Simulation summary

| formula | space group | functional | absorption of a small sphere in water (400 to 700 nm) [μm²/μm³] | absorption of a small sphere in water (700 to 1350 nm) [μm²/μm³] |
|---|---|---|---|---|
| W3PdB3 | Cmcm | DFT-r2SCAN | 11 | 4.0 |
| tetragonal Rh5Zn2Sn | I4/mmm, tetragonal | DFT-r2SCAN | 12 | 3.1 |
| tetragonal MnPd2Ag | I4/mmm, tetragonal | DFT-r2SCAN | 13 | 6.0 |
| monoclinic Cu3Ag | C2/m, monoclinic | DFT-r2SCAN | 30 | 1.1 |
| MnCuAuZn | F-43m | DFT-r2SCAN | 31 | 2.1 |
| monoclinic Y2Au2Zn3 | C2/m, monoclinic | DFT-r2SCAN | 24 | 4.3 |
| Ta5NbW4 | P4/mmm | DFT-r2SCAN | 14 | 5.0 |
| tetragonal NiPd4 | I4/mmm, tetragonal | DFT-r2SCAN | 16 | 3.0 |
| hexagonal Zr3IrCu2Al3 | P-62m, hexagonal | DFT-r2SCAN | 15 | 5.4 |
| CaPd4Ge2 | P42/mnm | DFT-r2SCAN | 22 | 4.8 |
| SrLaGe4 | I-4m2 | DFT-r2SCAN | 16 | 5.0 |
| rhombohedral Sc4Ni3Pt | R-3m, rhombohedral | DFT-r2SCAN | 22 | 8.6 |